At the r²SCAN level, Zn<sub>2</sub>O(CN<sub>2</sub>) in #115 shows a volume of 12.4 Å³/atom.
At the r²SCAN level, SrLaMgAsO<sub>6</sub> in #146 shows a volume of 11.5 Å³/atom.
According to r²SCAN, La<sub>3</sub>BiO<sub>6</sub> in #206 has a volume of 18.1 Å³/atom.
According to PBEsol, K<sub>2</sub>BeSnSe<sub>4</sub> in #121 has a volume of 25.4 Å³/atom.
At the PBE0 level, Ni6V2O9 in P-31m shows a volume of 9.6 Å³/atom.
At the r²SCAN+rVV10 level, SnIr<sub>2</sub>TeSe<sub>2</sub> in #4 shows a volume of 20.3 Å³/atom.
At the r²SCAN+rVV10 level, Hg2ZnBeTe4 in I-42m shows a volume of 29.6 Å³/atom.
According to r²SCAN, ordered Mg<sub>0.5</sub>Zn<sub>0.5</sub>O in #55 has a volume of 12.0 Å³/atom.
At the r²SCAN+rVV10 level, ordered SbSiAs<sub>4</sub>Te<sub>1.5</sub>Se<sub>1.5</sub> in #1 shows a volume of 29.0 Å³/atom.
At the r²SCAN+rVV10 level, KHf<sub>2</sub>Zr<sub>2</sub>N<sub>5</sub> in #166 shows a volume of 13.0 Å³/atom.
According to r²SCAN, Ac<sub>2</sub>CdAs<sub>4</sub> in #4 has a volume of 27.9 Å³/atom.
At the HSE06 level, CaZnAsN<sub>3</sub> in #9 shows a volume of 13.1 Å³/atom.
At the HSE06 level, Ni2Cu2Zn3Sn in I-42d shows a volume of 13.3 Å³/atom.
According to r²SCAN+rVV10, Na<sub>17</sub>Li<sub>3</sub>H<sub>2</sub>(CH<sub>3</sub>)<sub>2</sub>(CN<sub>2</sub>)<sub>8</sub> in #1 has a volume of 11.8 Å³/atom.
According to r²SCAN, Ag8V7MoF48 in C2/m has a volume of 13.4 Å³/atom.
According to r²SCAN, AgTi<sub>8</sub>P<sub>4</sub>S<sub>8</sub> in #166 has a volume of 18.3 Å³/atom.
At the r²SCAN+rVV10 level, Rb<sub>4</sub>CaBiI<sub>3</sub> in #129 shows a volume of 47.4 Å³/atom.
According to revTPSS, CaMg<sub>4</sub>Zn in #187 has a volume of 24.1 Å³/atom.
According to HSE06, HgGa<sub>2</sub>O<sub>4</sub> in #227 has a volume of 11.7 Å³/atom.
At the r²SCAN+D4 level, AlSbTeO<sub>6</sub> in #149 shows a volume of 11.4 Å³/atom.
At the r²SCAN level, ZrAu<sub>4</sub>Al<sub>2</sub> in #139 shows a volume of 17.5 Å³/atom.
According to r²SCAN+U, Na<sub>2</sub>NiO<sub>3</sub> in #70 has a volume of 9.8 Å³/atom.
According to r²SCAN, Zr<sub>12</sub>Co<sub>15</sub>Al<sub>32</sub> in #160 has a volume of 14.8 Å³/atom.
According to r²SCAN, TiWFe<sub>4</sub>BeSi in #109 has a volume of 11.2 Å³/atom.
At the HSE06 level, Sr<sub>11</sub>PdTa<sub>8</sub>O<sub>32</sub> in #3 shows a volume of 15.1 Å³/atom.
According to r²SCAN, Ag<sub>10</sub>Hg<sub>3</sub>In<sub>3</sub> in #164 has a volume of 19.1 Å³/atom.
At the r²SCAN level, ordered Mg<sub>0.2</sub>Zn<sub>0.8</sub>Co<sub>2</sub>Si in #83 shows a volume of 11.1 Å³/atom.
According to HSE06, CuZr<sub>2</sub>N<sub>3</sub> in #166 has a volume of 13.2 Å³/atom.
At the r²SCANh level, GdCr7N16 in P-6m2 shows a volume of 9.3 Å³/atom.
According to r²SCAN, ScZr<sub>4</sub>N in #15 has a volume of 20.4 Å³/atom.
According to r²SCAN, Y<sub>2</sub>AlRh<sub>2</sub>F<sub>15</sub> in #167 has a volume of 13.5 Å³/atom.
At the r²SCAN level, Sc<sub>5</sub>Ru<sub>3</sub> in #193 shows a volume of 18.8 Å³/atom.